compound & system & method & remark & result \\
\hline
hydrogen-covered silicon (001)-2×1 surface with its in-plane lattice parameter changed by −3.0% & reaction H* + H* → H2(g) (recombinative desorption; both atoms leave one Si atom) with both atoms from the first of two neighbouring top atoms that aren't dimerised (SiH-H and SiH-H), 2.22 nm² cell & rev-vdW-DF2//r²SCAN+rVV10 & r2SCAN+rVV10 missed its lab check on barriers & forward activation energy 1.80 eV; reverse barrier from the adsorbed products 0.45 eV; overall barrier height, largest energy difference between any state and a later, higher one, counting desorption 1.84 eV \\
amorphous SiO2 surface bearing 4.1 OH per square nanometre & etch step (*O)2Si(OH)2 + HCl(g) → (*O)SiCl(OH)2 + *OH (HCl breaking the Si-O back bond), at a site where one Si atom starts bonded to O at 1.60, O at 1.63, O at 1.64, O at 1.64 Å, 1.45 nm² cell & HSE06-D3(BJ)//r²SCAN+rVV10 & r2SCAN+rVV10 missed its lab check on barriers; one patch of a glass that a learned potential made; one site of one small amorphous model; the surface is metastable, as it has a lower form & activation energy Ea, referenced to the adsorbed state 1.47 eV; ETS relative to the separated reactants 1.11 eV; activation barrier in the reverse direction 1.11 eV; effective activation energy Ea,eff (largest uphill climb from any state to a later one) 1.47 eV \\
2×1 reconstruction of the clean Si(001) surface & reaction SiH3CH3(g) → SiH2CH3* + H* (dissociative adsorption) at the two atoms of one dimer (bare Ge and bare Ge), 2.36 nm² cell & r²SCAN+rVV10 & this method missed its lab check on barriers & Ea (relative to the adsorbed state) 0.55 eV; TS energy vs. separated reactants 0.03 eV; ΔE‡_rev 1.75 eV \\
amorphous WO3 with 4.1 OH/nm² (model of the native oxide on W) & reaction Ru(tmm)(CO)3 → Ru(tmm)(CO)2* + CO (Ru(tmm)(CO)3 = tricarbonyl(trimethylenemethane)ruthenium), 1.46 nm² cell & r²SCAN+rVV10 & this method missed its lab check on barriers; one patch of a glass that a learned potential made & activation energy Ea referenced to the adsorbed state 1.65 eV; apparent activation energy relative to the separated reactants 0.93 eV \\